When MoAg (Cmmm) is calculated with vdW-DF2 (remark: doubtful: it relaxed to a cell whose proportions differ from the given one's by over 8%), the density of states N(E) averaged over approximately EF ± 0.2 eV is 0.831 states/eV per atom and the average Fermi velocity is 4.937 10⁵ m/s. We ran rev-vdW-DF2 on Nb3MoS8 (Pmm2) and found that its d_max from Nb to its first coordination shell is 2.481 Å. We ran r2SCAN on PbSnTe₂ (P4/nmm, #129) and found that its cell volume per atom is 34 Å³ per atom. We ran PET-OMat-S (machine-learned potential) on O₈TiV₂W (C2/m, #12) (remark: without LO-TO splitting) and found that its ω_max(Γ) is 869 cm^-1.